Computed values

compound; system; theory; remark; lattice parameter a [angstrom]
zinc blende AlN with Y on 16.7% of the cation sites; stress-free, one quasi-random Al40Y8N48 cell; r2SCAN+rVV10; not checked against measurements; 4.509